Within DFT (r2SCAN), ordered CaGa1.5Al2.5 (P-4m2, tetragonal) is found to have a states at the Fermi level of 0.26 per eV per atom.

Within r2SCAN+rVV10, Ga1 Si2 Te6 (C2/c, monoclinic) is found to have a states at the Fermi level of 0.44 per eV per atom.